Computed values

Calculations on orthorhombic Pd₆AgGa₂ (Fmmm) with SCAN+rVV10 yield a density of states within about 0.4 eV of the Fermi energy of 0.353 states/eV per atom. Calculations on triclinic Sc₂Mo₂B₃ (P-1) with r2SCAN+D3(BJ) yield a density of states within about 0.4 eV of the Fermi energy of 0.445 states/eV per atom. With HSE06, we obtain for the neutral point defect Ag_Pd (next to 4 Ag and 8 Pd) in tetragonal Pd₆NiAg (P4/mmm) (32-atom cell) (remark: doubtful: the cells may be in different spin or electronic states, so their differences needn't come from the stated change) a density of states within about 0.4 eV of the Fermi energy of 0.441 states/eV per atom, a DOS spin polarization near EF of -44.98 %, a net magnetic moment of the simulation cell (spin only) of 12.22 Bohr magnetons and a maximum local spin moment of 1.534 Bohr magnetons. Calculations on the point defect Ru_Fe in tetragonal MgFe₂Pd₉ (P4/mmm) (1 in 8) with PBEsol yield a density of states within about 0.4 eV of the Fermi energy of 0.889 states/eV per atom, a DOS spin polarization near EF of -24.07 % and a maximum local spin moment of 3.323 Bohr magnetons. With PBEsol, we obtain for rhombohedral Ta₄GaTe₃SeS₄ (R3m) a density of states within about 0.4 eV of the Fermi energy of 0.473 states/eV per atom and a highest phonon frequency at q = 0 for the cell used in the calculation of 393.1 cm^-1. With HISS, we obtain for Cu substituting for Co in CoSn2 (I4/mcm) (1 in 8) a density of states within about 0.4 eV of the Fermi energy of 0.302 states/eV per atom. With r2SCAN, we obtain for cubic Ti₃AuC (Pm-3m) a density of states within about 0.4 eV of the Fermi energy of 0.584 states/eV per atom. With GFN1-xTB (tight binding), we obtain for Sb substituting for Te in Zr4S2Se5Te (P3m1) (1 in 4) a density of states within about 0.4 eV of the Fermi energy of 0.589 states/eV per atom. Calculations on the point defect Cl_C (site 4 of 7) in triclinic Hf₃Ta₃NbC₇ (P1) (1 in 14) with rev-vdW-DF2 yield a density of states within about 0.4 eV of the Fermi energy of 0.296 states/eV per atom. With HSE06, we obtain for MoNi5 (F-43m) a density of states within about 0.4 eV of the Fermi energy of 0.629 states/eV per atom. Calculations on DyFe4Si2 (P42/mnm) with HSE06 yield a density of states within about 0.4 eV of the Fermi energy of 0.402 states/eV per atom, a DOS spin polarization near EF of -19.80 % and a maximum local spin moment of 4.938 Bohr magnetons. Calculations on the point defect Al_Zn (site 4 of 5) in orthorhombic Sr₂PtZn₇ (C222) (1 in 21) with vdW-DF2 yield a density of states within about 0.4 eV of the Fermi energy of 0.446 states/eV per atom. Calculations on orthorhombic YIrGe (Pnma) with r2SCAN yield a density of states within about 0.4 eV of the Fermi energy of 0.369 states/eV per atom. Calculations on the point defect Te_Se (next to 3 Y) in monoclinic La₃Y₂Se₆ (C2/m) (1 in 18) with LDA yield a density of states within about 0.4 eV of the Fermi energy of 0.362 states/eV per atom. Calculations on Pd substituting for Ru in Nb4VRu (P4/mmm) (1 in 4) with r2SCAN yield a density of states within about 0.4 eV of the Fermi energy of 0.944 states/eV per atom. Calculations on a neutral H interstitial in RuCoPbO6 (P312) (27-atom cell) with r2SCAN yield a density of states within about 0.4 eV of the Fermi energy of 0.328 states/eV per atom, a DOS spin polarization near EF of 54.80 %, a net magnetic moment of the simulation cell (spin only) of 4.47 Bohr magnetons and a maximum local spin moment of 1.135 Bohr magnetons. Calculations on monoclinic Ca₂RuCoSn₄ (Pm) with PBEsol yield a density of states within about 0.4 eV of the Fermi energy of 0.568 states/eV per atom. Calculations on monoclinic Sc₆ZnSe₅ (C2/m) with LDA yield a density of states within about 0.4 eV of the Fermi energy of 0.456 states/eV per atom. Calculations on a neutral Au interstitial in Sr8Pd5Au (I-4) (28-atom cell) with rev-vdW-DF2 yield a density of states within about 0.4 eV of the Fermi energy of 0.459 states/eV per atom. With SOGGA, we obtain for the neutral point defect V_Mg (8-fold site) in tetragonal Mg₄Cu₅Zn (P4/mmm) (40-atom cell) a density of states within about 0.4 eV of the Fermi energy of 0.306 states/eV per atom. Calculations on the neutral point defect Znᵢ in tetragonal Ba₂SrZn (P4/mmm) (32-atom cell) with PBEsol yield a density of states within about 0.4 eV of the Fermi energy of 1.097 states/eV per atom. With HSE06, we obtain for S substituting for O (site 2 of 2) in Ba2CaRuO6 (I4/m) (1 in 18) (remark: not the ground state) a density of states within about 0.4 eV of the Fermi energy of 0.034 states/eV per atom, a DOS spin polarization near EF of 51.75 %, a net magnetic moment of the simulation cell (spin only) of 6 Bohr magnetons and a maximum local spin moment of 1.200 Bohr magnetons. With r2SCAN, we obtain for La2Ni4GeSb3 (P-4m2) a density of states within about 0.4 eV of the Fermi energy of 0.518 states/eV per atom. Calculations on B8 AlAs with r2SCAN yield a density of states within about 0.4 eV of the Fermi energy of 0.180 states/eV per atom.